DFT results

Compound & Space group & Method & Remark & Energy of mixing from Hf4NbC3N2 and Zr4NbC3N2 in the Imm2 structure [meV/atom] \\
\hline
Hf2Zr2NbC3N2 & Imm2 & rSCAN & doubtful: it includes the strain energy of another functional's geometry & 1.619 \\